First-principles data

compound  space group  system  theory  remark  net spin magnetization integrated over the cell [Bohr magnetons]  largest on-site spin moment [Bohr magnetons]
Cd2Zn4S3Se3  P3m1  P_S (site 1 of 3), site fraction 1/12  r2SCAN meta-GGA  doubtful: the moment doesn't fit the electron count, so bands are partly filled on this k-mesh  0.554  0.046
Li2UMo2O10  P-1  F_O (site 4 of 5), 5% F-doped  DFT (PBEsol)  -  1  0.213
MgCoF4  Cmmm  O_F (next to 1 Co and 2 Mg), 12.5% O-doped, +1% (001) epitaxial strain ({001} in tetragonal indexing)  SCAN  -  7  3.036
Ag2TeSe4  Pbam  vanadium incorporated on the tellurium sublattice, site fraction 1/4  HISS  -  1.039  1.932